Calculated properties

* 4H-SiC, complex formed by interstitial oxygen and sulfur incorporated on the carbon sublattice (Oᵢ–S_C), 4H polytype, charge +1, spin 1/2, on the quasi-cubic site of C, about C1 symmetry, nucleus: C with 4 Si at 1.86 to 1.90 Å, 2.73 Å from the atom with the most spin: HSE06 hybrid DFT (remark: this charge is never the stable one) smallest-magnitude principal component of the carbon-13 HFC tensor 25.4 MHz, principal ¹³C hyperfine coupling constant of intermediate magnitude 25.7 MHz, ¹³C hyperfine tensor eigenvalue with the largest absolute value 42.6 MHz, core-polarization contribution to the ¹³C isotropic hyperfine coupling constant -5.51 MHz